Simulation summary

- a free-standing (001) film of 6 cation layers cut from polar orthorhombic (Pca21) ZrO2, polar axis c, 1×2 cell, with 2 × (OH⁻ added on the positive face and H⁺ added on the negative face), doped with 1 Hf for Zr per 53 Å² cell, dopants in the outermost cation layer at the polarization's negative face: r²SCAN+rVV10 (remark: this method missed its lab check) segregation energy from the film's middle (negative if favorable) 0.051 eV per Hf